a shorted capacitor of polar (Pca21) Hf0.5Zr0.5O2 (001) between RhAl(110) electrodes, 8 cation planes thick, ordered alloy, CsCl-type RhAl strained to fit the film, abrupt single-domain model, polarization counted from cubic fluorite, polarized from bottom to top, with one O vacancy in the outermost layer at the top interface, one per 79 Å², neutral cell, planes counted from the interface that the polarization points away from
functional: r2SCAN+rVV10
remark: not checked against measurements
out-of-plane polar cation-anion offset in cation plane 2: 0.30 Å
out-of-plane polar cation-anion offset in cation plane 3: 0.31 Å
out-of-plane polar cation-anion offset in cation plane 4: 0.31 Å
out-of-plane polar cation-anion offset in cation plane 5: 0.32 Å
out-of-plane polar cation-anion offset in cation plane 6: 0.32 Å
out-of-plane polar cation-anion offset in cation plane 7: 0.33 Å